1. MgPbS2 (C2/m), (100) surface, 22.5 Å film: HSE06 electron affinity 2.82 eV
2. Fe1 Pt2 W1(110) slab (P4/mmm), thickness t = 5.8 Å: HSEsol work function 4.85 eV
3. O7 P1 V3, (11-20) slab, slab thickness of about 8 Å, indexed in the ordered cell, V atoms nearest the surface replaced with Ti: PBEsol electron affinity 5.54 eV
4. F4 Pd1 Zn1 (I-4), Cl incorporated on the F sublattice, 1 of 16 replaced: DD-r²SCANH+SOC theoretical widest gap near the Fermi level 6.542 eV, theoretical gap between filled and empty levels 6.542 eV
5. Cu1 Mg3 Rh1 Y3 Zn1 (P3), neutral Rh on the Mg site, 27-site supercell: PBEsol density of states within about 0.4 eV of the Fermi level 0.743 states/eV per atom
6. L10 NbIr, Lu incorporated on the Nb sublattice, 12.5% Lu substitution: r2SCAN lattice constant a 2.921 Å, lattice constant c 3.795 Å, mean distance from the doped site to its 12 nearest neighbours 2.906 Å, change in volume per atom 2.185 %
7. Ga1 O8 Pt3 (R-3m), Si incorporated on the Ga sublattice, 1 of 4 replaced: rVV10 density of states within about 0.4 eV of the Fermi level 0.582 states/eV per atom
8. WO3 (P-421m), neutral Cu interstitial, 32-atom cell: r2SCAN largest shift of a host atom 0.193 Å